Computed values

HSE06 gives CaNiSi2 (space group Cmmm) a formation energy of -0.55 eV/atom. PET-OMat-S (machine-learned potential) predicts that tetragonal Ag1 Ni5 P1 (space group No. 123) has a lowest optical phonon at the zone centre (negative if imaginary) of 118.0 cm⁻¹. PBEsol predicts that hexagonal Bi1 P1 Ti2 (space group No. 194) (in the Ti₂PSb lattice) has a calculated band gap of 0.00 eV. PBEsol gives beta-Zn₂V₂O₇ (-4.5% (001) biaxial strain) (remark: doubtful: it relaxed to a cell whose proportions differ from the given one's by over 8%) a calculated band gap of 1.65 eV. HSE06+D3 predicts that trigonal Ga7 In1 Se5 Te3 (space group No. 156) (+1.5% (0001) biaxial strain) has a strain normal to the (0001) plane of -0.847 %. r²SCAN+rVV10 gives orthorhombic Cd1 O2 Sn1 (space group No. 31) (+1.5% strain along [010], no Poisson relaxation) an energy relative to the unstrained cell of 0.267 meV/atom and a uniaxial stress, positive in tension of 0.655 GPa. PET-OMat-S (machine-learned potential) gives tetragonal Fe1 Hf2 Zn1 (space group No. 123) a bulk modulus of 120 GPa. r²SCAN gives PdGe2 (space group Cmce) (+3% uniaxial strain along [001]) a lattice constant a of 11.51 Å, a lattice constant b of 5.945 Å, a lattice constant c of 6.161 Å, a density of 7.934 g/cm³, a mean distance to the nearest neighbour of 2.591 Å and a shortest distance from Ge to its first shell of neighbours of 2.568 Å. PET-OMat-S (machine-learned potential) predicts that orthorhombic Al2 Mn3 Si1 (space group No. 65) has a formation energy of -0.32 eV/atom. PET-OMat-S (machine-learned potential) predicts that tetragonal Al2 Ge1 Ru12 (space group No. 87) (remark: without LO-TO splitting) has a highest zone-center phonon of 291 cm-1. BEEF-vdW predicts that orthorhombic Co5 Cu1 Ti6 (space group No. 71) has a magnetic moment of 0.28 μB/atom. SevenNet-0 (machine-learned potential) predicts that rhombohedral Ga1 Ir1 Te8 V3 (space group No. 160) has a formation energy of -0.35 eV/atom. HSE06 predicts that monoclinic As4 Ga2 Sr3 (space group No. 15) (+1.6% (100) biaxial strain) has a lattice constant a of 13.42 Å, a lattice constant b of 10.69 Å, a lattice constant c of 6.938 Å, a density of 4.683 g/cm³, a mean distance to the nearest neighbour of 2.697 Å and a shortest distance from Ga to its first shell of neighbours of 2.485 Å. Experimentally, unstrained As4 Ga2 Sr3 (C2/c) has a density of 4.847 g/cm³ (single crystal, 200 K, calculated from X-ray cell). r²SCAN gives ε-TiO (+1.5% (0001) biaxial strain) (remark: doubtful) an energy relative to the unstrained cell of 6.626 meV/atom. r²SCAN gives orthorhombic As1 Cu3 Te4 (space group No. 31) (-0.75% (001) biaxial strain) a calculated band gap of 0.00 eV. RS-DDH gives triclinic C₁₆H₈F₆O₆S₂ (space group No. 2) (pressure: 3 GPa) a calculated smallest direct gap of 3.869 eV. PBEsol gives BaCa2Al (space group Cmcm) a density of states within about 0.2 eV of the Fermi level of 1.103 states/eV per atom, a shear modulus (Hill average) of 9.90 GPa, a Young's modulus (Hill average) of 25.62 GPa, a Poisson's ratio (Hill average) of 0.293, a longitudinal speed of sound in a polycrystal of 3.563 km/s and a transverse speed of sound in a polycrystal of 1.926 km/s. PBEsol predicts that KPdF6 (space group R-3m) (-3.6% uniaxial strain along [1-100]) has a volume of 14.4 Å³/atom. PBEsol predicts that monoclinic Co1 Cu10 Ru1 (space group No. 8) (atomic ordering with Cm symmetry) has a magnetic moment of 0.14 μB/atom. LDA predicts that trigonal Hf1 Nb1 Pt1 S6 (space group No. 156) (uniaxial [112̄0] strain of +2%) has a density of states within about 0.2 eV of the Fermi level of 0.289 states/eV per atom. PET-OMat-S (machine-learned potential) predicts that trigonal Pb2 Pt2 Zn1 (space group No. 164) has a lowest optical phonon at the zone centre (negative if imaginary) of 54.60 cm⁻¹. LDA (VWN) predicts that trigonal Nb1 Ni2 Ti1 Zn2 (space group No. 164) (+1.5% (0001) biaxial strain) has a density of states within about 0.2 eV of the Fermi level of 0.504 states/eV per atom. HSE06 gives orthorhombic As4 Ge1 Hg2 Si1 (space group No. 42) a density of states within about 0.2 eV of the Fermi level of 0.057 states/eV per atom. PBEsol predicts that InAl3SbAs3 (space group P3m1) has a transverse speed of sound in a polycrystal of 2.673 km/s and an elastic Debye temperature of 300.6 K. r²SCAN predicts that tetragonal Al1 Cu4 Mg3 (space group No. 139) has a bulk modulus of 88 GPa. HSEsol predicts that orthorhombic Ca2 Ga2 O5 (space group No. 46) has a calculated smallest direct gap of 3.855 eV. LDA predicts that rhombohedral Cd1 Pb4 Se3 Te2 (space group No. 166) has a calculated band gap of 0.46 eV. r²SCAN gives trigonal Ni7 Pt1 Sn8 (space group No. 164) (uniaxial [11̄00] strain of -0.75%) a mean transverse strain of 0.258 %. HSE06+D3(BJ) predicts that C9H7As3 (space group P-1) (at 4 GPa) has a calculated band gap of 0.72 eV. PET-OMat-S (machine-learned potential) gives LaAgGa (space group P63/mmc) an elastic constant C44 of 15.88 GPa, a Poisson's ratio (Hill average) of 0.324, a longitudinal speed of sound in a polycrystal of 3.433 km/s, a transverse speed of sound in a polycrystal of 1.753 km/s and an elastic Debye temperature of 202.2 K. CHGNet 0.3.0 (machine-learned potential) gives Sr3TiAl2O9 (space group P-3m1) (+2% uniaxial strain along [0001]) an energy relative to the unstrained cell of 2.634 meV/atom and a uniaxial stress, positive in tension of 3.757 GPa. PBEsol predicts that Ta6WMo5 (space group Immm) has a bulk modulus of 250 GPa.